Calculated properties

[r2SCAN] Sc2Zr3N4 (P-3m1), single gold impurity atom: Zr-site substitutional solution enthalpy of Au = 1.45 eV, Zr-site substitutional solution enthalpy of Au at solute saturation = 2.90 eV, volume change per Au atom substituting for Zr = 0.0 Å³